Calculated properties

[r2SCAN+rVV10] α-cristobalite SiO2(101) with 4.9 single silanols per nm², surface O atom (bonded to H and Si, and to Ta of the adsorbate; donating an H bond to O; 0.2 Å below the adsorbate-free surface's top heavy atom) beside intact adsorbed TaBr5, coverage 0.61 per nm²: bond length O-H = 0.98 Å, bond length O-Si = 1.68 Å, bond length O-Ta (to the adsorbate) = 2.33 Å, hydrogen-bond length from H to its acceptor (donated to O) = 2.18 Å
[HSE06 ΔSCF on r2SCAN+rVV10 geometries] hydroxylated wurtzite ZnO(0001) (5.6 bridging OH/nm²), surface O atom (bonded to H and 2 Zn; accepting an H bond from O; 0.2 Å above the adsorbate-free surface's top heavy atom) beside the adsorbed product of the step O-H* + In(NMe2)3 → O-In(NMe2)2* + HNMe2, coverage 0.92 per nm² (remark: its lab check passed, but had no case like this; the slab has an unscreened polarization field; the slab's own field lowers the top's lines by roughly 0.2 eV against the substrate's; the product may have lower forms; less sure, as electrons probably drifted into a level that the hole pulls down): core-level O 1s binding energy (from the vacuum level of the adsorbate-free surface, calibrated to one measured line) = 534.56 eV, core-level O 1s binding-energy shift (relative to the substrate's own line) = 1.45 eV
[r2SCAN+rVV10] hydroxylated monoclinic HfO₂(001), with 7.6 bridging OH per nm², etch step *Hf + *OH + HF(g) + NH3(g) → *Hf-F + H2O(g) + NH3(g) (HF turning OH into H2O, with NH3 as the proton's relay), 1.06 nm² cell (remark: not checked against measurements; a barrierless path may exist; a higher saddle may lie on the way; the saddle covers only a later part of the step): activation barrier (from the start of the path) = 0.39 eV, transition-state energy (relative to the separated reactants) = -1.67 eV
[rev-vdW-DF2] F penetration TS at RuAl(100) (Al-terminated), the most weakly bound atom of an adsorbed layer of 5.6 F atoms/nm² (4 per cell), with the others left on the surface, between its most stable site up to 2.15 Å deep and that 2.15 to 4.3 Å deep (remark: the saddle leads to a state with another adatom moved): height of F above the clean surface's top atoms = -2.22 Å, distance from F to the nearest Al = 1.86 Å, distance from F to the nearest Ru = 2.16 Å, distance from F to the nearest other F of the layer = 4.81 Å, Bader charge of F = -0.94 e
[HSE06 on r2SCAN geometries] glassy Ga₂O₃, O atom (bonded to 3 Ga; 2.85 Å from the defect) at an O vacancy (charge 0; the missing O was bonded to 3 Ga; nearest metals Ga at 1.5 Å, Ga at 1.6 Å, Ga at 2.1 Å, Ga at 3.2 Å and Ga at 3.4 Å) (remark: such values missed their lab check; a learned potential made the glass): quadrupole coupling C_Q of ¹⁷O = 5.32 MHz
[HISS] tetragonal HfSiO₄ (I4₁/amd), substitutional Ni on the Hf site, net spin 2 μB at charge -2 and 1 μB at charge -3 (remark: this method missed its lab check): transition level above valence band (-2/-3) = 7.25 eV, transition level below conduction band (-2/-3) = 0.96 eV
[HISS] V_O with added S near the a-SiO₂/a-InGaZnO₄ interface, 0.7 Å into the amorphous InGaZnO4 from interface 2 (remark: one site in one model; a metastable level in HSE06; the same calculation in HSE06 missed its lab check): transition level above valence band of amorphous InGaZnO4 (+1/0) = 1.64 eV
[r2SCAN with a full core hole] amorphous InGaZnO_x (In/Ga/Zn molar ratio 2/3/1), O atom (neighbours Ga at 1.83 Å (which has 5 O), In at 2.04 Å (5 O), In at 2.18 Å (6 O)), defect-free, quenched sample 5, 1 eV broadening, energy scale calibrated to ZnO's measured peak (remark: not checked against measurements; a learned potential made the glass): peak cross-section of the O K-edge absorption (1st of 4 peaks) = 0.79 Mb, peak cross-section of the O K-edge absorption (2nd of 4 peaks) = 1.00 Mb, peak cross-section of the O K-edge absorption (3rd of 4 peaks) = 0.66 Mb, peak cross-section of the O K-edge absorption (4th of 4 peaks) = 0.43 Mb